DFT results

At the GGA-PBEsol level, the La-Au-In compound LaAu2In2 (I4/mmm, tetragonal) shows a net moment of 0.00 μB per atom.
According to r2SCAN+rVV10, ReO2N (Cmcm, orthorhombic) has a net moment of 0.00 μB per atom.
At the r²SCAN level, the rubidium palladium silicide RbPd4Si4 (I4/m, tetragonal) shows a net moment of 0.00 μB per atom.
According to LDA, SrB2S4 (Cc, monoclinic) has a net moment of 0.00 μB per atom.